Task: estimate the r2SCAN result for ordered YAs0.25P0.75 (space group Cmmm).
Answer: average Bader charge of Y 1.85 e, average Bader charge of As -1.80 e and average Bader charge of P -1.87 e

Q: What does r²SCAN+rVV10 give for C3H9Cl2N5 (space group P-1)?
A: The electron effective mass is 2.90 mₑ.

Q: What does r²SCAN+rVV10 give for KSrAs (space group Pnma)?
A: The stiffness coefficient c11 is 29.8 GPa, the stiffness coefficient c12 is 15.2 GPa, the stiffness coefficient c13 is 19.4 GPa, the stiffness coefficient c22 is 48.8 GPa, the stiffness coefficient c23 is 26.4 GPa and the stiffness coefficient c33 is 48.0 GPa.

Q: What does r²SCAN+U give for Ca2CrSbO6 (space group P21/c)?
A: The m_e* along b is 1.1 mₑ, the effective mass of electrons at an angle of 16° to the normal of the ab plane is 1.1 mₑ and the m_e* at 16° from a is 1.3 mₑ.

Task: estimate the r2SCAN result for YMg14Ti (space group Pm).
Answer: average Bader charge of Y 0.95 e, average Bader charge of Mg 0.12 e and average Bader charge of Ti -2.61 e

Q: What does r²SCAN+rVV10 give for C8H10N4NiO6 (space group P21/c)?
A: The magnetization M is 0.00 μB/atom.

Task: estimate the r2SCAN result for BaTmPuO6 (space group P-31c).
Answer: electron effective mass 20.00 mₑ

Q: What does r²SCAN+U+rVV10 give for titanium dibromide (space group P63mc)?
A: The convex hull distance ΔE_hull is 0.0 meV/atom and the density is 4.21 g/cc.
Experiment gives TiBr2 (CdI2 type, P-3m1) a density of 4.66 g/cm³ (X-ray diffraction).

Task: estimate the r²SCAN+rVV10 result for CsTmS2 (space group P63/mmc).
Answer: unsigned quadrupole coupling constant (QCC) of S 0.543 MHz and max. NQR freq. (S) 0.271 MHz

Task: estimate the r2SCAN result for Nb3N (space group Pnma).
Answer: worst-axis resistivity scaling figure of merit ρ_0 × λ 63.4 ×10⁻¹⁶ Ω m²

Task: estimate the r2SCAN result for VNiRuGe (space group I-4m2).
Answer: average interband contribution to Im(ε) in the 800–2500 nm range 44

Q: What does r2SCAN give for La4Ni3Pd (space group Pmm2)?
A: The worst-axis resistivity scaling figure of merit ρ_0 × λ is 20.5 ×10⁻¹⁶ Ω m².

Task: estimate the HSE06 result for FrCaAsO4 (space group P21/m).
Answer: calculated smallest direct band-gap energy E_g,dir 5.45 eV, calculated E_gap with SO coupling 5.45 eV and calculated lowest direct bandgap including spin-orbit interaction 5.45 eV

Task: estimate the r2SCAN result for YAu2Ga (space group R-3m).
Answer: volume per atom 20.1 Å³ per atom

Task: estimate the r²SCAN+U result for MnInF5 (space group C2/c) (remark: elastically unstable).
Answer: density 4.25 g/cc

Q: What does r²SCAN+U give for MgCoCr4O8 (space group I-4m2)?
A: The hydrostatic pressure coefficient of the energy gap is 1.7 meV/GPa, the calculated slope of E_g versus the natural logarithm of volume is -0.33 eV, the calculated hydrostatic deformation potential of the lowest direct gap (dE/d ln V) is -0.31 eV, the volume scaling exponent of the magnetic moment is 0.21 and the bulk modulus −V(∂P/∂V) is 192 GPa.

Task: estimate the r²SCAN+rVV10 result for PmTbIn2Te4 (space group P2/m).
Answer: ε_2^inter(0.5 eV) 0.02, ε_2^inter(0.75 eV) 0.02, ε_2^inter(1 eV) 0.03, ε_2^inter(1.25 eV) 0.23, ε_2^inter(1.5 eV) 1.3 and ε_2^inter(2 eV) 3.0

Q: What does r2SCAN give for Sc6P2N (space group P21/c)?
A: The plasma frequency ω_p is 1.55 eV, the RMS Fermi velocity is 1.60 ×10⁵ m/s, the ρ_0 × λ is 35.3 ×10⁻¹⁶ Ω m², the smallest intraband plasma frequency is 1.26 eV, the ω_p,max is 1.89 eV and the ρλ along the most favorable axis is 25.6 ×10⁻¹⁶ Ω m².

Task: estimate the r2SCAN result for AgSn2GeSe4 (space group P2/m).
Answer: barycentre of the filled part of the Ge 4s band referenced to the Fermi energy -7.29 eV, electron occupation of the 4p subshell per germanium atom 1.9, electron occupation of the 4p subshell per selenium atom 4.5 and barycentre of the filled part of the Se 4p band referenced to the Fermi energy -3.34 eV

Task: estimate the r2SCAN result for ZnThN2 (space group R-3m).
Answer: in-plane (ab) electron effective mass 1.1 mₑ and electron effective mass along c 0.62 mₑ

Task: estimate the r2SCAN result for La2YAg2 (space group P21/m).
Answer: ε_2^inter(3 eV) 8.0 and ε_2^inter(5 eV) 4.3

Q: What does r2SCAN give for Ta3Al2C (space group P4132)?
A: The small-sphere absorption in water over the 400–700 nm range is 12 μm²/μm³ and the small-sphere absorption in water over the 700–1350 nm range is 4.3 μm²/μm³.

Task: estimate the r2SCAN result for ordered Ba0.5Sr0.5Zn5 (space group Pmmm).
Answer: plasma frequency ω_p 5.07 eV, RMS Fermi velocity 7.24 ×10⁵ m/s, ρ_0 × λ 15.0 ×10⁻¹⁶ Ω m², smallest intraband plasma frequency 4.15 eV, ω_p,max 6.17 eV and ρλ along the most favorable axis 10.7 ×10⁻¹⁶ Ω m²

Q: What does r²SCAN+rVV10 give for CePtSb (space group F-43m)?
A: The valence band edge splitting ΔE_v between spin channels is 0.38 eV and the energy separation between the spin-up and spin-down conduction band minima is 0.12 eV.

Q: What does r2SCAN give for Ti4CuZnN2 (space group P-6m2)?
A: The ε_2^inter(3 eV) is 14 and the ε_2^inter(5 eV) is 8.7.

Task: estimate the r2SCAN result for Y2Pt9Sn (space group P4/mmm).
Answer: volume per atom 16.9 Å³ per atom

Task: estimate the r2SCAN result for ScPt2Au (space group P4/mmm).
Answer: ΔH_f -0.98 eV per atom

Task: estimate the r2SCAN result for VCrMnGa (space group F-43m).
Answer: electron occupation of the 4s subshell per gallium atom 1.2, barycentre of the filled part of the Ga 4s band referenced to the Fermi energy -7.82 eV, electron occupation of the 4p subshell per gallium atom 2.7 and barycentre of the filled part of the Ga 4p band referenced to the Fermi energy -3.65 eV

Task: estimate the r²SCAN+rVV10 result for CuTeSe3 (space group P-1).
Answer: shear modulus of elasticity 8.5 GPa, Young's modulus 22.6 GPa, transverse contraction ratio 0.32, density 5.24 g/cc, bulk modulus −V(∂P/∂V) 18.7 GPa and elastic anisotropy (universal index) 5.7

Task: estimate the r²SCAN+rVV10 result for ordered Cs0.5Rb0.5Li2Sb (space group Pmm2).
Answer: volume per atom 30.3 Å³ per atom

Q: What does r2SCAN give for Nb3V4W2 (space group P-3m1)?
A: The average Bader charge of Nb is 0.19 e, the average Bader charge of V is 0.48 e and the average Bader charge of W is -1.25 e.

Task: estimate the r²SCAN+rVV10 result for C4H4O2 (space group P-1).
Answer: electron effective mass 5.10 mₑ